Computed values

formula, space group, case, method, remark, result
ordered In0.4Al0.6N, C2/m, (001) plane strained biaxially by +1%, PET-MAD-S 1.6+D3(BJ) (machine-learned potential), -, strain energy 2.672 meV/atom; average in-plane stress (tensile positive) 4.169 GPa
Cd5SSeTe3, R3m, "+4.5% (0001) biaxial strain, out-of-plane dimension fixed", DFT (r2SCAN), -, strain energy 35.43 meV/atom; average in-plane stress (tensile positive) 3.780 GPa
ordered Si0.5Ge0.25Sn0.25, Pmm2, (001) plane strained biaxially by +4.5%, GFN1-xTB (tight binding), -, strain energy 25.77 meV/atom; average in-plane stress (tensile positive) 3.646 GPa
BaO5Ti2, Pnma, (100) plane strained biaxially by -0.75%, MACE-MPA-0 (machine-learned potential), -, strain energy -0.952 meV/atom; average in-plane stress (tensile positive) 0.069 GPa
Al5As5B2P2, R3m, (0001) plane strained biaxially by +1%, MACE-MPA-0 (machine-learned potential), -, strain energy 1.948 meV/atom; average in-plane stress (tensile positive) 1.576 GPa
Al2CuNi2Pt, Amm2, uniaxial strain ε = -0.8% along [001], EAM (force field), -, "strain energy 0.179 meV/atom; uniaxial stress (+ tensile, − compressive) -0.521 GPa"
GaIn5Se6, Cm, (001) plane strained biaxially by +1%, rev-vdW-DF2, -, strain energy 1.277 meV/atom; average in-plane stress (tensile positive) 0.722 GPa
Ag2Pt6Zn, Fmmm, "+3.6% (001) biaxial strain, out-of-plane dimension fixed", PET-OMAD-S (machine-learned potential), -, strain energy 50.07 meV/atom; average in-plane stress (tensile positive) 13.37 GPa
Cl4Cu4I2KRb, Pm, "+4.5% (100) biaxial strain, out-of-plane dimension fixed", PET-OMat-S (machine-learned potential), -, strain energy 8.917 meV/atom; average in-plane stress (tensile positive) 0.983 GPa
Hf3Y4, I4/mmm, (001) plane strained biaxially by +1%, DFT (PBEsol), -, strain energy 0.870 meV/atom; average in-plane stress (tensile positive) 0.677 GPa
Ruddlesden-Popper Sr2SnO4, I4/mmm, -3% uniaxial strain along [110], rigid-ion Morse (force field), -, "strain energy 7.297 meV/atom; uniaxial stress (+ tensile, − compressive) -5.276 GPa"
C, C2/m, -0.5% uniaxial strain along [100], MACE-MPA-0 (machine-learned potential), -, "strain energy 0.557 meV/atom; uniaxial stress (+ tensile, − compressive) -5.831 GPa"
AgCdGaSeTe2, Cc, (100) plane strained biaxially by +1.5%, DFT (r2SCAN), -, strain energy 3.276 meV/atom; average in-plane stress (tensile positive) 1.218 GPa
O2Si, Fd-3m, uniaxial strain ε = +4.5% along [111], MACE-MPA-0 (machine-learned potential), -, "strain energy 22.61 meV/atom; uniaxial stress (+ tensile, − compressive) 9.418 GPa"
InN8Sc6Y, C2/m, "+3% (001) biaxial strain, out-of-plane dimension fixed", DFT (r2SCAN), doubtful: two programs disagree under PBEsol, strain energy 29.46 meV/atom
C6H10S2, P21/c, +0.75% biaxial strain in the (001) plane, PET-OMAD-S+D3(BJ) (machine-learned potential), -, strain energy 0.067 meV/atom; average in-plane stress (tensile positive) 0.125 GPa
CoTeY3, P21/m, "+1.5% shear, axes [010] and [100]", MACE-MPA-0 (machine-learned potential), -, strain energy 0.578 meV/atom; stress in shear 0.473 GPa
HfTiZr4Si4, P4/m, -1% biaxial strain in the (001) plane, PET-OMat-S (machine-learned potential), -, strain energy 2.533 meV/atom; average in-plane stress (tensile positive) -2.220 GPa
HgIn4Sb4Se, R3m, "uniaxial [11-20] strain of +1.6%, laterally clamped", SOGGA, -, "strain energy 1.821 meV/atom; uniaxial stress (+ tensile, − compressive) 1.116 GPa"
CeIr3, R-3m, uniaxial strain ε = +1.6% along [11-20], PET-OMat-S (machine-learned potential), -, "strain energy 2.010 meV/atom; uniaxial stress (+ tensile, − compressive) 2.480 GPa"
AgAuS4, P2/c, "+3% (001) biaxial strain, out-of-plane dimension fixed", DFT (PBEsol), doubtful: two programs disagree under PBEsol, strain energy 10.10 meV/atom
Ag2S3SnTeZn, Cm, "+4.5% shear, axes [100] and [010]", DFT (r2SCAN), -, strain energy 1.316 meV/atom; stress in shear 0.376 GPa
InO4ScZn, R3m, (0001) plane strained biaxially by -2%, DFT (r2SCAN), -, strain energy 11.71 meV/atom; average in-plane stress (tensile positive) -7.459 GPa
Ga7N3As3Sb, Imm2, -1% uniaxial strain along [100], SOGGA11, -, "strain energy 0.255 meV/atom; uniaxial stress (+ tensile, − compressive) -1.023 GPa"
Y4Si5Ge, C2/m, +1% uniaxial strain along [001], MACE-MPA-0 (machine-learned potential), -, "strain energy 0.707 meV/atom; uniaxial stress (+ tensile, − compressive) 1.103 GPa"
GaMnNbRu, F-43m, (001) plane strained biaxially by -1.5%, MACE-MPA-0 (machine-learned potential), -, strain energy 6.300 meV/atom; average in-plane stress (tensile positive) -4.569 GPa
MnRu3, Pmmn, +1.2% biaxial strain in the (001) plane, PET-OMat-S (machine-learned potential), -, strain energy 5.851 meV/atom; average in-plane stress (tensile positive) 5.705 GPa
Cd2PSb3Sn2, C2, (001) plane strained biaxially by -2.4%, DFT (r2SCAN), -, strain energy 9.407 meV/atom; average in-plane stress (tensile positive) -1.899 GPa
Hf3NbO8, Cmmm, uniaxial strain ε = +4.5% along [010], DFT (r2SCAN), doubtful, strain energy 31.22 meV/atom
Hf3Zr3GaBi2, P-62m, +1.5% biaxial strain in the (11-20) plane, MACE-MPA-0 (machine-learned potential), -, strain energy 4.860 meV/atom; average in-plane stress (tensile positive) 2.296 GPa
scheelite SrWO4, I41/a, "+3% uniaxial strain along [110], other dimensions held", DFT (PBEsol), -, "strain energy 4.460 meV/atom; uniaxial stress (+ tensile, − compressive) 3.396 GPa"
H3LiO2, C2/m, (001) plane strained biaxially by +1.5%, rev-vdW-DF2, -, strain energy 0.336 meV/atom; average in-plane stress (tensile positive) 0.826 GPa